Simulation summary

rev-vdW-DF2 run on amorphous SiO2 with 4.1 OH per nm², band of the antisymmetric Si-Cl stretch of Cl bonded to Si (mixed with the skeletal bend at Si bonded to three Cl and O; the lower in wavenumber of 2 such; one mode per cell) at the reacting site after the step O-H* + SiCl4 → O-SiCl3* + HCl, 1.5 nm² cell (remark: such values missed their lab check in r2SCAN+rVV10; one small patch, and a learned potential made the glass; the product may have lower forms) finished: harmonic wavenumber = 574 1/cm
ωB97X-D3(BJ) run on gaseous GeI3⁺, singlet, cation of: triiodogermyl radical finished: harmonic frequency ω_1 (of 6 modes, lowest first) = 68 1/cm, harmonic frequency ω_2 (of 6 modes, lowest first) = 68 1/cm, harmonic frequency ω_3 (of 6 modes, lowest first) = 102 1/cm, harmonic frequency ω_4 (of 6 modes, lowest first) = 192 1/cm, harmonic frequency ω_5 (of 6 modes, lowest first) = 352 1/cm, harmonic frequency ω_6 (of 6 modes, lowest first) = 353 1/cm
HSE run on diamond-cubic Ge, substitutional carbon dopant (CGe), at the measured lattice, charge 0, Td symmetry, local vibrational mode: the only one, 3-fold degenerate finished: ω_harm (64-site cell, 1 k-point) = 539 1/cm
RPBE at r2SCAN's lattice run on monoclinic HfO2, niobium–nitrogen defect pair (Nb(Hf)–N(i)), charge +2, C1 symmetry, local vibrational mode: the only one (remark: its lab check passed, but had no case like this) finished: harmonic wavenumber = 875 1/cm
ωB97X-D3(BJ) run on gaseous InClI2⁺, doublet, cation of: chlorodiiodoindium finished: harmonic frequency ω_1 (of 6 modes, lowest first) = 57 1/cm, harmonic frequency ω_2 (of 6 modes, lowest first) = 73 1/cm, harmonic frequency ω_3 (of 6 modes, lowest first) = 94 1/cm, harmonic frequency ω_4 (of 6 modes, lowest first) = 167 1/cm, harmonic frequency ω_5 (of 6 modes, lowest first) = 218 1/cm, harmonic frequency ω_6 (of 6 modes, lowest first) = 450 1/cm
r2SCAN+rVV10 run on clean Si(001)-2×1, band of the rock of SiH2 bonded to C and Si (mixed with the motion of the slab's own bonds; one mode per cell) at the reacting site after the step SiH3CH3(g) → SiH2CH3* + H* (at the two atoms of one dimer (bare Si and bare Si)), 2.4 nm² cell (remark: the product may have lower forms) finished: harmonic wavenumber = 450 1/cm
r2SCAN+rVV10 run on β-Si3N4(0001) with 6.0 NH2/nm² and 6.0 NH/nm², band of the symmetric C-H stretch of CH3 bonded to N (4 modes per cell) at the reacting site after the step N-H* + Hf(NMe2)4 → N-Hf(NMe2)3* + HNMe2, 1.5 nm² cell (remark: such values missed their lab check in r2SCAN+rVV10; the product may have lower forms) finished: mean harmonic wavenumber weighted by IR intensity = 2908 1/cm, anharmonic wavenumber ν̃_anh (Morse approximation) = 2776 1/cm, harmonic frequency of the deuterated isotopologue (D replacing H) = 2094 1/cm
HSE06 at r2SCAN's lattice run on wurtzite ZnO (P63mc, No. 186), copper–hydrogen defect pair (Cu(Zn)–H(i)), charge +1, Cs symmetry, local vibrational mode: the 3rd highest of 4, a bend or wag of H across its bond to O finished: harmonic wavenumber = 676 1/cm
r2SCAN+rVV10 run on α-Al2O3(0001) (hydroxylated, bridging OH: 15.3 nm⁻²), band of the C-H stretch of CH bonded to two C (the higher in wavenumber of 2 such; one mode per cell) at the reacting site after the step O-H* + Hf(MeCp)2Me(OMe) → O-Hf(MeCp)2(OMe)* + CH4, 1.4 nm² cell (remark: such values missed their lab check in r2SCAN+rVV10; the product may have lower forms) finished: harmonic wavenumber = 3221 1/cm, anharmonic wavenumber ν̃_anh (Morse approximation) = 3097 1/cm, harmonic frequency of the deuterated isotopologue (D replacing H) = 2388 1/cm
PBEsol at r2SCAN's lattice run on rock-salt MgO, vacancy–hydrogen defect pair (V(Mg)–H(i)), charge -1, C4v symmetry, local vibrational mode: the 2nd highest of 2, a bend or wag of H across its bond to O, 2-fold degenerate finished: harmonic wavenumber = 809 1/cm
ωB97X-D3(BJ) run on gaseous Al(OH2)⁺, singlet, cation of: aquaaluminium finished: harmonic frequency ω_1 (of 6 modes, lowest first) = 322 1/cm, harmonic frequency ω_2 (of 6 modes, lowest first) = 360 1/cm, harmonic frequency ω_3 (of 6 modes, lowest first) = 498 1/cm, harmonic frequency ω_4 (of 6 modes, lowest first) = 1643 1/cm, harmonic frequency ω_5 (of 6 modes, lowest first) = 3730 1/cm, harmonic frequency ω_6 (of 6 modes, lowest first) = 3815 1/cm
ωB97X-D3(BJ) run on gaseous ReS3, name: rhenium trisulfide finished: harmonic frequency ω_1 (of 6 modes, lowest first) = 83 1/cm, harmonic frequency ω_2 (of 6 modes, lowest first) = 174 1/cm, harmonic frequency ω_3 (of 6 modes, lowest first) = 174 1/cm, harmonic frequency ω_4 (of 6 modes, lowest first) = 583 1/cm, harmonic frequency ω_5 (of 6 modes, lowest first) = 588 1/cm, harmonic frequency ω_6 (of 6 modes, lowest first) = 588 1/cm
rev-vdW-DF2 run on (0001)-oriented SiC (4H polytype) with one hydrogen atom bonded to each uppermost silicon atom, band of the antisymmetric Si-C stretch of CH3 bonded to Si (mixed with the rock of CH3 bonded to Si; 2 modes per cell) at the reacting site after the step Si-H* + SiMe3(NMe2) → Si-SiMe3* + HNMe2, 1.0 nm² cell (remark: the product may have lower forms) finished: mean harmonic wavenumber weighted by IR intensity = 663 1/cm
rev-vdW-DF2 run on AlN(10-10) with 1 ML NH2 atop surface Al and 1 ML H atop surface N (one per site), band of the symmetric N-H stretch of weakly hydrogen-bonded NH2 bonded to Al (6 modes per cell) at the reacting site before the step N-H* + HfCl4 → N-HfCl3* + HCl, 0.9 nm² cell finished: mean harmonic wavenumber weighted by IR intensity = 3328 1/cm
PBEsol at r2SCAN's lattice run on cubic Y2O3 (Ia-3), Al on Y's site next to Si on Y's site, charge -1, C1 symmetry, local vibrational mode: the 3rd highest of 5 found about its light atoms, mainly a stretch of O-Al (remark: its lab check passed, but had no case like this; the structure may be metastable in r2SCAN) finished: harmonic wavenumber = 638 1/cm
RPBE at r2SCAN's lattice run on ordered Hf0.5Zr0.5O2 (Pc, No. 7), carbon–hydrogen defect pair (C(O)–H(i)), polar orthorhombic phase, Hf and Zr in alternate (001) planes, charge -3, at a 4-fold site of O, C1 symmetry, local vibrational mode: the 3rd highest of 4 (remark: the structure may be metastable in r2SCAN) finished: harmonic wavenumber = 1029 1/cm
ωB97X-D3(BJ) run on gaseous RuOF⁻, quintet, anion of: fluorooxoruthenium (remark: a ground state's spin is unsure) finished: harmonic frequency ω_1 (of 4 modes, lowest first) = 126 1/cm, harmonic frequency ω_2 (of 4 modes, lowest first) = 127 1/cm, harmonic frequency ω_3 (of 4 modes, lowest first) = 456 1/cm, harmonic frequency ω_4 (of 4 modes, lowest first) = 848 1/cm
r²SCAN run on ZnGaInO4 (P2/m, No. 10), fluorine in an interstitial position (F(i)), Ga and Zn ordered in rows, charge -1, Cs symmetry, local vibrational mode: the 3rd highest of 3, mostly of atoms other than the defect's F (remark: its lab check passed, but had no case like this; may lie within the host's longitudinal optical band) finished: harmonic wavenumber = 727 1/cm
rev-vdW-DF2 run on sphalerite-type ZnS(110) with a 2:1 mix of molecular and dissociated (SH + H) H2S, totaling one molecule per surface Zn, band of the S-H stretch of SH2 bonded to Zn (the 4th highest in wavenumber of 6 such; one mode per cell), 1.2 nm² cell finished: harmonic wavenumber = 2220 1/cm
PBEsol at r2SCAN's lattice run on bixbyite In2O3 (Ia-3, No. 206), nitrogen–hydrogen defect pair (N(O)–H(i)), charge 0, C1 symmetry, local vibrational mode: the 2nd highest of 4, a bend or wag of H across its bond to N finished: harmonic wavenumber = 981 1/cm
r²SCAN run on m-ZrO2, lanthanum–hydrogen defect pair (La(Zr)–H(i)), charge 0, C1 symmetry, local vibrational mode: the 2nd highest of 2, a bend or wag of H across its bond to O (remark: the structure may be metastable in r2SCAN) finished: harmonic wavenumber = 1101 1/cm, ω_harm (¹⁶O→¹⁸O, one O at 0.98 Å from defect H) = 1099 1/cm
HSE06 at r2SCAN's lattice run on wurtzite GaN (P63mc), interstitial N, charge +2, C1 but nearly Cs symmetry, local vibrational mode: the highest of 3, mainly a stretch of N-N finished: harmonic wavenumber = 1930 1/cm
ωB97X-D3(BJ) run on gaseous MnOBr2, name: dibromooxomanganese finished: harmonic frequency ω_1 (of 6 modes, lowest first) = 75 1/cm, harmonic frequency ω_2 (of 6 modes, lowest first) = 102 1/cm, harmonic frequency ω_3 (of 6 modes, lowest first) = 195 1/cm, harmonic frequency ω_4 (of 6 modes, lowest first) = 278 1/cm, harmonic frequency ω_5 (of 6 modes, lowest first) = 417 1/cm, harmonic frequency ω_6 (of 6 modes, lowest first) = 956 1/cm
ωB97X-D3(BJ) run on gaseous TiClI, name: chloroiodotitanium finished: harmonic frequency ω_1 (of 4 modes, lowest first) = 18 1/cm, harmonic frequency ω_2 (of 4 modes, lowest first) = 25 1/cm, harmonic frequency ω_3 (of 4 modes, lowest first) = 222 1/cm, harmonic frequency ω_4 (of 4 modes, lowest first) = 446 1/cm
PBEsol at r2SCAN's lattice run on zinc-blende AlAs (F-43m), O on As's site next to interstitial H, charge 0, Cs symmetry, local vibrational mode: the 3rd highest of 10 found about its light atoms, a bend or wag of H across its bonds to Al and Al (remark: further local modes may be missing) finished: ω_harm (64-site cell, 1 k-point) = 563 1/cm
GGA-PBEsol run on bare Ru(0001) surface, band of the wag of CH2 bonded to C and three Ru (mixed with the twist of CH2 bonded to C and three Ru; antisymmetric deformation of CH3 bonded to C; one mode per cell) at the reacting site before the step Et* + H* → C2H6 (earlier: C2H6 dissociates at a bond to H), 1.0 nm² cell (remark: such values missed their lab check in r2SCAN+rVV10) finished: harmonic wavenumber = 1466 1/cm
r²SCAN run on 2H-MoS2 (P63/mmc), interstitial H next to interstitial H, 2H polytype, at the measured lattice, charge 0, Ci symmetry, local vibrational mode: the highest of 4, mainly a stretch of H-H finished: harmonic wavenumber = 4102 1/cm, harmonic LVM frequency ω after D substitution of both H atoms in the defect = 2902 1/cm
ωB97X-D3(BJ) run on gaseous VO(OH)⁻, quartet, anion of: hydroxooxovanadium finished: harmonic frequency ω_1 (of 6 modes, lowest first) = 152 1/cm, harmonic frequency ω_2 (of 6 modes, lowest first) = 256 1/cm, harmonic frequency ω_3 (of 6 modes, lowest first) = 398 1/cm, harmonic frequency ω_4 (of 6 modes, lowest first) = 585 1/cm, harmonic frequency ω_5 (of 6 modes, lowest first) = 934 1/cm, harmonic frequency ω_6 (of 6 modes, lowest first) = 3966 1/cm
ωB97X-D3(BJ) run on gaseous CFClI⁻, singlet, anion of: chlorofluoroiodomethyl radical finished: harmonic frequency ω_1 (of 6 modes, lowest first) = 121 1/cm, harmonic frequency ω_2 (of 6 modes, lowest first) = 194 1/cm, harmonic frequency ω_3 (of 6 modes, lowest first) = 360 1/cm, harmonic frequency ω_4 (of 6 modes, lowest first) = 442 1/cm, harmonic frequency ω_5 (of 6 modes, lowest first) = 585 1/cm, harmonic frequency ω_6 (of 6 modes, lowest first) = 976 1/cm
ωB97X-D3(BJ) run on gaseous SOBr2⁺, doublet, cation of: thionyl bromide finished: harmonic frequency ω_1 (of 6 modes, lowest first) = 133 1/cm, harmonic frequency ω_2 (of 6 modes, lowest first) = 264 1/cm, harmonic frequency ω_3 (of 6 modes, lowest first) = 297 1/cm, harmonic frequency ω_4 (of 6 modes, lowest first) = 390 1/cm, harmonic frequency ω_5 (of 6 modes, lowest first) = 501 1/cm, harmonic frequency ω_6 (of 6 modes, lowest first) = 1258 1/cm
ωB97X-D3(BJ) run on gaseous WF2Cl, name: chlorodifluorotungsten finished: harmonic frequency ω_1 (of 6 modes, lowest first) = 116 1/cm, harmonic frequency ω_2 (of 6 modes, lowest first) = 122 1/cm, harmonic frequency ω_3 (of 6 modes, lowest first) = 161 1/cm, harmonic frequency ω_4 (of 6 modes, lowest first) = 420 1/cm, harmonic frequency ω_5 (of 6 modes, lowest first) = 683 1/cm, harmonic frequency ω_6 (of 6 modes, lowest first) = 690 1/cm
RPBE at r2SCAN's lattice run on monoclinic Ga2O3, aluminum–gallium defect pair (Al(Ga)–Ga(i)), charge +1, at a 4-fold site of Ga, Cs symmetry, local vibrational mode: the only one (remark: its lab check passed, but had no case like this; the structure may be metastable in r2SCAN) finished: harmonic wavenumber = 884 1/cm